Q: What does r2SCAN+rVV10 and PBEsol+U give for Zn4MnTe5 [Cm]?
A: The elastic stiffness C46 is 5.8 GPa.

Task: estimate the r²SCAN result for tetragonal Ge1 La1 Pt1 [I41md].
Answer: mean linear thermal expansivity at 100 K 7.6 10⁻⁶/K, mean linear thermal expansivity at 200 K 9.2 10⁻⁶/K, mean linear thermal expansivity at room temperature 9.6 10⁻⁶/K, mean linear thermal expansivity at 400 K 9.8 10⁻⁶/K, mean linear thermal expansivity at 500 K 9.9 10⁻⁶/K and mean linear thermal expansivity at 700 K 10.0 10⁻⁶/K